Computed values

Calculations on SnCSi$_{2}$O$_{8}$ (P3m1) with MACE-MPA-0+D3(BJ) (machine-learned potential) yield a volume of 17.6 A^3/atom.
Calculations on ScP$_{2}$S$_{4}$I (P4/mmm) (at 4.5 GPa) with AM05 yield a volume of 22.5 A^3/atom.
With r2SCAN, we obtain for MgScSe2I (I-4m2) (at 3 GPa) a volume of 27.9 A^3/atom.
Calculations on BiSbSe$_{3}$ (R3m) (at 8 GPa) with PBEsol yield a volume of 23.1 A^3/atom.